[PBE+D3(BJ)] Bi2S3 (bismuth sulfide) (space group C2/m): ΔH_f = -0.43 eV/atom [experiment: Bi2S3 (Pnma): formation enthalpy = -0.296 eV/atom (298 K)]
[PET-OMat-S (machine-learned potential)] MgCdSSe (space group R3m): ΔH_f = -0.97 eV/atom
[DFT (PBEsol)] Cr2OSI2 (space group Pmm2) (remark: doubtful: it includes the strain energy of another functional's geometry): ΔH_f = -0.87 eV/atom
[DFT (PBE)] Sn2Ge2STe3 (space group Cm): ΔH_f = -0.21 eV/atom
[DFT (PBEsol)] MgCdCo4O6 (space group Cm) (remark: not the ground state): ΔH_f = -1.03 eV/atom
[rVV10] ZnWO4 (zinc tungstate) (space group P2/c): ΔH_f = -2.12 eV/atom [experiment: formation enthalpy = -1235 kJ/mol (298 K)]
[DFT (PBEsol)] TaTi2Co6 (space group C222): ΔH_f = -0.18 eV/atom
[DFT (PBE)] ordered Ga0.5Al0.5As (space group P3m1), ordered P3m1 structure with 33% unlike-atom pairs: ΔH_f = -0.40 eV/atom
[rVV10] ScYAl2N4 (space group P-42m) (remark: doubtful: it includes the strain energy of another functional's geometry): ΔH_f = -1.39 eV/atom
[PBE+U] Ag4CrSnO6 (space group P6322): ΔH_f = -1.21 eV/atom
[r2SCAN meta-GGA] KYPdO3 (space group Imm2): ΔH_f = -2.08 eV/atom
[DFT (PBEsol)] ordered GaP0.4As0.6 (space group R3m): ΔH_f = -0.34 eV/atom
[PET-OMat-S (machine-learned potential)] Li2CrTe2 (space group P-4m2): ΔH_f = -0.55 eV/atom
[MACE-MPA-0 (machine-learned potential)] PbZrSe2Te, sheet (remark: doubtful: it includes the strain energy of another functional's geometry): ΔH_f = -0.82 eV/atom
[WC] Pt3Au (space group Pm-3m): ΔH_f = 0.06 eV/atom
[SevenNet-0 (machine-learned potential)] CdSn3Se4 (space group P4mm) (remark: doubtful: it includes the strain energy of another functional's geometry): ΔH_f = -0.34 eV/atom
[optB88-vdW] Ge4SSeTe2 (space group Pm): ΔH_f = -0.22 eV/atom
[DFT (PBEsol)] Mo6PtAl (space group Pm-3): ΔH_f = -0.20 eV/atom
[MACE-MPA-0 (machine-learned potential)] Fe2CoPtB4 (space group Pm): ΔH_f = -0.21 eV/atom
[vdW-DF] KHTa2O6 (space group R3) (remark: doubtful: it includes the strain energy of another functional's geometry): ΔH_f = -2.45 eV/atom
[PET-OMAD-S (machine-learned potential)] HfVB2 (space group Pmn21): ΔH_f = -0.75 eV/atom
[SCAN] CdSnO2 (space group P4/mmm) (remark: doubtful: it includes the strain energy of another functional's geometry): ΔH_f = -1.00 eV/atom
[DFT-LDA] Cu2AlSn (space group P-6m2): ΔH_f = -0.06 eV/atom
[r2SCAN meta-GGA] TaCrAlC (space group P63mc): ΔH_f = -0.29 eV/atom